{"formula": "OH on Pt(111) precovered with 0.25 ML O in fcc sites, (2×2) cell", "case": "coverage 0.94 per nm², intact", "xc": "r²SCAN+rVV10", "remark": "the program warned about an electronic state", "shortest bond from adsorbate O to surface Pt [angstrom]": 1.97, "largest O-H bond length change upon adsorption [angstrom]": -0.006}